First-principles data

Within r²SCAN, Sc2Mg3Ag2Au (space group P-4m2) is found to have a calculated E_gap with SO coupling of 0.00 eV.

Within r2SCAN+rVV10, Tl3Np2VSe6 (space group C2/m) is found to have a calculated E_gap with SO coupling of 0.06 eV.

Within r²SCAN, ordered CsHg0.5Zn1.5F6 (space group C2/m) is found to have a calculated E_gap with SO coupling of 0.00 eV.

Within HSE06, LaSbO (space group I4/mmm) is found to have a calculated E_gap with SO coupling of 0.00 eV.

NiRu4Ir7 (space group P-1) was studied in r²SCAN, where its calculated E_gap with SO coupling equals 0.00 eV.

Within r²SCAN, HfCr3Pt12 (space group P4/mmm) is found to have a calculated E_gap with SO coupling of 0.00 eV.

NiCo2Te4 (space group Fd-3m) was studied in HSE06, where its calculated E_gap with SO coupling equals 0.00 eV.

Within HSE06, Ra3Nb2S7 (space group I4/mmm) is found to have a calculated E_gap with SO coupling of 0.00 eV.

Within HSE06, ordered Rb0.375K0.5Li0.125Cl (space group C2/m) is found to have a calculated E_gap with SO coupling of 6.24 eV.

La3Y2TaN6 (space group C2/m) was studied in HSE06, where its calculated E_gap with SO coupling equals 0.00 eV.

Sr3In2Bi4 (space group Pnnm) was studied in r2SCAN+rVV10, where its calculated E_gap with SO coupling equals 0.00 eV.

Within r²SCAN, Sc3Ni2IrSn3 (space group P-62m) is found to have a calculated E_gap with SO coupling of 0.00 eV.

Within HSE06, CuTe2Se2 (space group C2/c) is found to have a calculated E_gap with SO coupling of 0.00 eV.

Ta2NbRh (space group Fm-3m) was studied in r²SCAN, where its calculated E_gap with SO coupling equals 0.00 eV.

HT-TiPtGe (space group Pnma) was studied in HSE06, where its calculated E_gap with SO coupling equals 0.00 eV.

Within HSE06, W2MoTe4S2 (space group P3m1) is found to have a calculated E_gap with SO coupling of 0.00 eV.